Calculated properties

compound & symmetry & theory & remark & total magnetic moment per atom [μ_B/atom] \\
\hline
tetragonal ordered Mg0.4Zn0.6Se0.2S0.8 & I-4m2 & HSE06 & - & 0.00 \\
tetragonal AuLaSb2 & P4/nmm & r2SCAN+rVV10 & - & 0.00 \\
tetragonal MnK2AsCl & P4/nmm & r2SCAN+rVV10 & - & 0.00 \\
hexagonal ZnCaNCl & P6_3mc & r²SCAN & - & 0.00 \\
orthorhombic CrMnLiO4 & Imma & r2SCAN+U & - & 0.00 \\
Y3TaO7 & C2221 & r²SCAN & - & 0.00 \\
cubic ordered Sr0.75Ca0.25 & Pm-3m & r²SCAN & - & 0.19 \\
cubic MoSBr & F-43m & r²SCAN & - & 0.00 \\
rhombohedral Zn2Au5MgPr2 & R-3m & r²SCAN & 4f moments left out & 0.00 \\
orthorhombic InAg2Sr & Pmma & r²SCAN & - & 0.00 \\
tetragonal BeZnCl4 & I-4 & r²SCAN & - & 0.00 \\
trigonal Th2CsS3 & P-3m1 & r²SCAN & - & 0.00 \\